## Zn2Hg2SeTe3 in P3m1, (10-10) in-plane biaxial strain of -0.8%
r2SCAN results
lattice parameter c: 14.44 Å
mass per unit volume: 6.809 g/cm3
mean NN distance: 2.652 Å
d_min(Zn–first shell): 2.637 Å
longest Zn–neighbour distance in the first coordination sphere: 2.682 Å
(10-10) out-of-plane strain: 0.810 %

## FeIr3 in P4/mmm, +1.5% biaxial strain in the (001) plane
PBEsol results
lattice parameter c: 3.819 Å
mass per unit volume: 19.32 g/cm3
mean NN distance: 2.666 Å
d_min(Ir–first shell): 2.666 Å
longest Ir–neighbour distance in the first coordination sphere: 2.703 Å
(001) out-of-plane strain: -1.268 %
experimental value: unstrained FeIr3 (chengdeite, Pm-3m): density 19.3 g/cm³ (X-ray density)